| Compound | System | Theory | Remark | avg. O Born effective charge (BEC, aa component) [e] | Average Born effective charge of O along the b axis [e] | Site-averaged BEC of O along c [e] |
|---|---|---|---|---|---|---|
| perovskite-phase KNbO3 | (111) film at -2% biaxial strain, space group R3m, pseudocubic axes a ≤ b ≤ c | PBEsol on r²SCAN+rVV10 geometries | not checked against measurements | -3.15 | -3.15 | -3.15 |
| 8-formula-unit perovskite BaZrO3 cell containing 1 Zn and 2 Nb in place of Zr atoms | lowest arrangement found, stress-free, space group P4/m, pseudocubic axes a ≤ b ≤ c | PBEsol on r²SCAN+rVV10 geometries | not checked against measurements; its symmetry isn't settled | -2.95 | -2.93 | -2.93 |
| perovskite CaTiO3:Sr,Zr (1 Sr_Ca + 1 Zr_Ti per 8 f.u.) | one quasi-random cell, stress-free, space group P1, pseudocubic axes a ≤ b ≤ c | PBEsol on r²SCAN+rVV10 geometries | not checked against measurements | -3.05 | -3.02 | -3.01 |